{"compound": "In-Ga-O in the amorphous phase (In:Ga at. ratio 1:2)", "system": "O atom (bonded to 2 In and 1 Ga; 3.11 Å from the defect) at an O vacancy (charge 0; the missing O was bonded to 1 In and 2 Ga; nearest metals Ga at 1.4 Å, Ga at 2.0 Å, In at 2.1 Å, Ga at 3.4 Å and Ga at 3.4 Å)", "method": "DFT-r2SCAN", "remark": "not checked against measurements; a learned potential made the glass; with the core hole its sign may differ", "initial-state ΔBE(O 1s) vs. the O mean in the defect-free film [eV]": -1.03, "initial-state O 1s core-level shift (CLS) from the same atom's binding energy in the pristine structure [eV]": 0.09}
{"compound": "a-InGaZnO₄ cooled at a rate of 3 × 10¹² K/s", "system": "O atom (bonded to 1 In, 1 Ga and 1 Zn; 3.63 Å from the defect) at an O vacancy holding one H (charge +1; as H on metal; the missing O was bonded to 1 In, 1 Ga and 1 Zn; nearest metals In at 1.7 Å, Ga at 2.1 Å, Zn at 2.2 Å, Zn at 2.8 Å and Ga at 3.0 Å)", "method": "LAK on r2SCAN geometries", "remark": "such values missed their lab check; a learned potential made the glass", "C_Q(¹⁷O) [MHz]": 4.75}
{"compound": "dried amorphous SiO2, with strained, exposed Si and 1.4 free OH per nm²", "system": "Cl atom (in C3H7Cl2Si; bonded to Si; accepting an H bond from O; one of 2 alike) of reacted Si(nPr)Cl3 (split into C3H7Cl2Si (on O) and Cl (on Si)), coverage 0.69 per nm²", "method": "r2SCAN ΔSCF on r2SCAN+rVV10 geometries", "remark": "its lab check passed, but had no case like this; one small patch, and a learned potential made the glass; the surface is metastable, as it has a lower form; other products may be lower", "Cl 2p3/2 BE (vs. E_vac of the adsorbate-free surface, one-point calibration to experiment) [eV]": 205.74}
{"compound": "neutral Lu atom interacting with a neutral W atom in vacuum", "system": "positive sign corresponds to δ+ on W, lowest electronic state obtained", "method": "scalar-relativistic r2SCAN", "dipole moment at R = 0.9 Å [D]": 0.15, "dipole moment at R = 1 Å [D]": 0.26, "dipole moment at R = 1.1 Å [D]": 0.23, "dipole moment at R = 1.2 Å [D]": 0.04, "dipole moment at R = 1.3 Å [D]": -0.26, "dipole moment at R = 1.4 Å [D]": -0.58}
{"compound": "single Bi atom on free-standing graphene with a C monovacancy whose 3 edge atoms are substituted by N", "method": "HSE06+rVV10 on r2SCAN+rVV10 geometries", "remark": "not checked against measurements; assumes that the spin changes freely", "permeation barrier across the sheet, referenced to the landing site [eV]": 5.82}
{"compound": "Σ61 (650)[001] symmetric tilt grain boundary in diamond-cubic Si", "method": "DFT-r2SCAN", "remark": "may depend on the cell's size", "shortest Si-Si distance [Å]": 2.28}
{"compound": "TiN", "space_group": "Fm-3m", "system": "square-microfaceted, densely packed step (type A) on the (111) surface, terminated by N atoms,, 1 ML step without reconstruction, from vicinal (112) (w_terrace = 6.9 Å), 2nd most stable step-edge termination at mid-range μ in PBEsol, CN_min = 3 (Ti), ΔN_N = −1.3 per period referenced to bulk and terraces, at the 5-coordinate Ti site, neighbour cutoff 2.53 Å", "method": "DFT-PBEsol", "outward displacement from the bulk position normal to the vicinal surface [Å]": 0.05, "mean bond strain with respect to the bulk crystal [%]": -2.2, "centre of gravity of the occupied d states referenced to the Fermi energy [eV]": -3.38}
{"compound": "the fifth intermediate in the aqueous cleavage of the Si-N bond of Si(NH2)2(OH)-NHSiH3 (a cluster model of silicon nitride) by H2F3⁻", "system": "3 further explicit waters, etchant at 1 mol/L, associative path; at this point: adduct", "method": "B3LYP-D4/C-PCM", "Si–N distance to the leaving group [Å]": 1.995}